Al<sub>3</sub>BNP<sub>3</sub> (space group Cm) by DFT-PBEsol -> computed electronic gap between occupied and empty levels 0.080 eV
Al<sub>3</sub>IrLa, slab cut parallel to the (100) plane, approximately 9 Å thick by DFT-PBEsol -> electron work function 3.88 eV